Computed values

Formula & Case & Method & Remark & ΔE$_{ads}$ (negative for stable adsorption) [eV] & Coverage-induced change in adsorption energy from the clean surface (positive if weaker) [eV] \\
\hline
CH$_3$CH$_2$I adsorbed on Ir(111) already carrying 4.8 I adatoms per square nanometre & 1.03 nm² cell & rev-vdW-DF2 & this method missed its lab check on clean surfaces & -0.59 & 0.58 \\
N2 adsorbed on Mo(110) precovered with 4.5 N(CH3)2 per nm² & 1.12 nm² cell & r2SCAN+rVV10//rev-vdW-DF2 & the same calculation in rev-vdW-DF2 missed its lab check on clean surfaces & -1.49 & 0.31 \\